ordered Mg<sub>2.5</sub>Cd<sub>0.5</sub>Ga [Amm2] | r2SCAN (remark: doubtful: the cell and its end members may not have kept one structure) | Mg<sub>3</sub>Ga–Cd<sub>3</sub>Ga mixing energy (Cmcm endmembers as reference): -16.00 meV per atom